DFT results

CH3CH* dissociation to CH3* and CH* on the mixed Ni/Si termination of NiSi(010) (b < a < c setting) was studied in harmonic transition-state theory on r²SCAN+rVV10//rev-vdW-DF2 (remark: the same calculation in rev-vdW-DF2 missed its lab check on barriers; the surface itself rearranges), where its log10(k_1/s⁻¹), forward step, T = 200 °C equals -4.9, its log10(k_1/s⁻¹), forward step, T = 300 °C equals -1.8, its log10(k_1/s⁻¹), forward step, T = 400 °C equals 0.5 and its common logarithm of the rate constant of the back reaction in s⁻¹ per site, at 300 °C and unit coverages equals -5.0. acac* + H2O* → Hacac* + OH* on Mo(321) (Hacac: acetylacetone (enol), acac: acetylacetonate) was studied in harmonic transition-state theory on r²SCAN+rVV10//rev-vdW-DF2 (remark: the same calculation in rev-vdW-DF2 missed its lab check on barriers), where its log10 of the forward rate constant in s⁻¹ at 200 °C, per site at unit coverages equals 8.6, its log10 of the forward rate constant in s⁻¹ at 300 °C, per site at unit coverages equals 9.2, its log10 of the forward rate constant in s⁻¹ at 400 °C, per site at unit coverages equals 9.6 and its common logarithm of the rate constant of the back reaction in s⁻¹ per site, at 300 °C and unit coverages equals 5.0. the reaction SiCl2I(a) → SiClI(a) + Cl(a) on IrSi(011), Si termination, b < a < c axis convention was studied in harmonic transition-state theory on r²SCAN+rVV10//rev-vdW-DF2 (remark: the same calculation in rev-vdW-DF2 missed its lab check on barriers), where its log10(k_1/s⁻¹), forward step, T = 200 °C equals 11.9, its log10(k_1/s⁻¹), forward step, T = 300 °C equals 12.1, its log10(k_1/s⁻¹), forward step, T = 400 °C equals 12.1 and its common logarithm of the rate constant of the back reaction in s⁻¹ per site, at 300 °C and unit coverages equals 4.4. Within harmonic transition-state theory on optB88-vdW//rev-vdW-DF2, the reaction CCC* → C2* + C* on Rh(111) (remark: the same calculation in rev-vdW-DF2 missed its lab check on barriers; the barrier may be too low, as DFT didn't follow the whole path) is found to have a log10(k_1/s⁻¹), forward step, T = 200 °C of 0.3, a log10(k_1/s⁻¹), forward step, T = 300 °C of 2.5, a log10(k_1/s⁻¹), forward step, T = 400 °C of 4.1 and a common logarithm of the rate constant of the back reaction in s⁻¹ per site, at 300 °C and unit coverages of 0.8. Within harmonic transition-state theory on optB88-vdW//rev-vdW-DF2, the dissociation of BH2N(C(CH3)(NCH3))(CH3)* into Me-amd* and BH2* on Ir(111) (Me-amd: N,N'-dimethylacetamidinate) (remark: the same calculation in rev-vdW-DF2 missed its lab check on barriers; a bond is so stretched that an adsorbate may be little more than its pieces; only an estimate, as no saddle converged; further bonds break past the saddle) is found to have a log10(k_1/s⁻¹), forward step, T = 200 °C of 6.0, a log10(k_1/s⁻¹), forward step, T = 300 °C of 7.4 and a log10(k_1/s⁻¹), forward step, T = 400 °C of 8.4. the reaction Al(C2H5)(EtCp)* → Al(EtCp)* + C2H5* on Al/Co-terminated CoAl(110) was studied in harmonic transition-state theory on optB88-vdW//rev-vdW-DF2 (remark: the same calculation in rev-vdW-DF2 missed its lab check on barriers; the program warned about an electronic state), where its log10(k_1/s⁻¹), forward step, T = 200 °C equals -2.3, its log10(k_1/s⁻¹), forward step, T = 300 °C equals 0.1 and its log10(k_1/s⁻¹), forward step, T = 400 °C equals 1.8. Within harmonic transition-state theory on RPBE//rev-vdW-DF2, the surface reaction Ti(C2H5)F3(a) → TiF3(a) + C2H5(a) over Al-terminated TiAl(110) (γ phase) is found to have a log10(k_1/s⁻¹), forward step, T = 200 °C of 3.9, a log10(k_1/s⁻¹), forward step, T = 300 °C of 5.6 and a log10(k_1/s⁻¹), forward step, T = 400 °C of 6.9. SiH2* → SiH* + H* on the Si-terminated CoSi2(111) surface was studied in harmonic transition-state theory on optB88-vdW//rev-vdW-DF2 (remark: the same calculation in rev-vdW-DF2 missed its lab check on barriers), where its log10(k_1/s⁻¹), forward step, T = 200 °C equals 3.6, its log10(k_1/s⁻¹), forward step, T = 300 °C equals 5.2, its log10(k_1/s⁻¹), forward step, T = 400 °C equals 6.3 and its common logarithm of the rate constant of the back reaction in s⁻¹ per site, at 300 °C and unit coverages equals 4.7. the elementary step SiF2N(CH3)2* → N(CH3)2* + SiF2* on Si-terminated RhSi(011) in the MnP structure (b < a < c setting) was studied in harmonic transition-state theory on RPBE//rev-vdW-DF2, where its log10(k_1/s⁻¹), forward step, T = 200 °C equals 8.9, its log10(k_1/s⁻¹), forward step, T = 300 °C equals 9.7, its log10(k_1/s⁻¹), forward step, T = 400 °C equals 10.2 and its common logarithm of the rate constant of the back reaction in s⁻¹ per site, at 300 °C and unit coverages equals 9.2. Within harmonic transition-state theory on rev-vdW-DF2, the reaction Ir(acac)(CO)2* → Ir(acac)(CO)* + CO* on Al/Ir-terminated IrAl(110) (acac: acetylacetonate) (remark: this method missed its lab check on barriers) is found to have a log10(k_1/s⁻¹), forward step, T = 200 °C of 7.5, a log10(k_1/s⁻¹), forward step, T = 300 °C of 8.5, a log10(k_1/s⁻¹), forward step, T = 400 °C of 9.2, a common logarithm of the rate constant of the back reaction in s⁻¹ per site, at 300 °C and unit coverages of 4.3 and a log10 of the probability of reaction per surface impingement from the gas at 300 °C of 0.0. Within harmonic transition-state theory on optB88-vdW//rev-vdW-DF2, the H-transfer step from adsorbed CH3C(O)2CHC(CH3)O to the Ru(10-11) surface, CH3C(O)2CHC(CH3)O* → CH3C(O)2CHC(CH2)O* + H* (remark: the same calculation in rev-vdW-DF2 missed its lab check on barriers) is found to have a log10(k_1/s⁻¹), forward step, T = 200 °C of 10.6, a log10(k_1/s⁻¹), forward step, T = 300 °C of 11.0, a log10(k_1/s⁻¹), forward step, T = 400 °C of 11.3 and a common logarithm of the rate constant of the back reaction in s⁻¹ per site, at 300 °C and unit coverages of 6.3. the reaction PH2* → PH* + H* on Si-terminated hexagonal MoSi2(10-11) was studied in harmonic transition-state theory on rev-vdW-DF2 (remark: this method missed its lab check on barriers; the surface itself rearranges; the saddle is mainly another motion than the bond's breaking), where its log10(k_1/s⁻¹), forward step, T = 200 °C equals 5.6, its log10(k_1/s⁻¹), forward step, T = 300 °C equals 7.0 and its log10(k_1/s⁻¹), forward step, T = 400 °C equals 7.9.